* Fe2Co7 [P-31m, trigonal]: DFT (PBEsol) net magnetization 1.8 μB per atom
* MgVO3 [Cmcm, orthorhombic], under biaxial strain of -3% in the (010) plane: hybrid DFT (HSE06) net magnetization 0.2 μB per atom
* TiCr2AlC2 [P63/mmc, hexagonal], uniaxial strain ε = +1% along [0001]: HISS net magnetization 0.8 μB per atom
* CsCl-type CoSi [Pm-3m], -0.5% uniaxial strain along [111]: DFT (PBEsol) net magnetization 0.2 μB per atom
* V3GaC [Pm-3m, cubic], in the Ti3GaC lattice: r2SCAN+SOC net magnetization 0.9 μB per atom
* EuFCl [P4/nmm, tetragonal], uniaxial [001] strain of +2%, laterally clamped: hybrid DFT (HSE06) net magnetization 2.3 μB per atom
* InMnAu2 [Fm-3m, cubic], in the MgMnAu2 lattice: DFT (r2SCAN) net magnetization 1.0 μB per atom
* Ba3Cr2O8 [R-3m], +2.25% biaxial strain in the (10-10) plane: AM05 net magnetization 0.2 μB per atom
* L21 MnPd2In, under biaxial strain of +1% in the (001) plane: HISS net magnetization 1.2 μB per atom
* Co3NiAl2 [Cm, monoclinic], under biaxial strain of +1.6% in the (100) plane, other dimensions fixed: hybrid DFT (HSE06) net magnetization 1.0 μB per atom
* VTaMnGe [F-43m, cubic], in the VCrMnGe lattice: DFT (PBEsol) net magnetization 0.0 μB per atom
* EuCuSF [P4/nmm]: TASK net magnetization 1.8 μB per atom
* MnCo3Ga2 [P-3m1, trigonal]: optB88-vdW net magnetization 0.7 μB per atom
* MnPtTe [R3m, rhombohedral]: OFR2 net magnetization 0.0 μB per atom
* Mo2Br7Cl [Cm, monoclinic]: DFT (r2SCAN) net magnetization 0.2 μB per atom
* C2CuN2Se2 [C2/m, monoclinic], 0.5 GPa: HSE06+D3(BJ) net magnetization 0.1 μB per atom